We ran GGA-PBEsol on ordered Cd0.5Zn0.5O [Pmc21] and found that its lattice constant a is 3.380 Å, its lattice constant b is 5.990 Å, its lattice constant c is 5.491 Å, its density is 6.267 g/cm³, its mean distance to the nearest neighbour is 2.025 Å and its mean distance from Cd to its 4 nearest neighbours is 2.197 Å.
When WAlN2 [P3m1] is calculated with GGA-PBEsol, the lattice constant a is 2.973 Å, the lattice constant c is 5.775 Å, the density is 8.973 g/cm³, the mean distance to the nearest neighbour is 1.896 Å and the mean distance from W to its 4 nearest neighbours is 2.076 Å.
We ran PBE+D3(BJ) on an atomically thin sheet of InPN2 (two layers, turned 180°, N over a hollow) and found that its lattice constant a is 2.989 Å, its mean distance to the nearest neighbour is 1.812 Å, its height between the outermost atoms is 10.95 Å and its spacing of the two layers' centres is 7.220 Å.
We ran PBE+D3(BJ) on an atomically thin sheet of Sb2Se3 (two layers, turned 180°, Se over a deeper Se) and found that its lattice constant a is 4.006 Å, its mean distance to the nearest neighbour is 2.832 Å, its height between the outermost atoms is 16.44 Å and its spacing of the two layers' centres is 9.557 Å.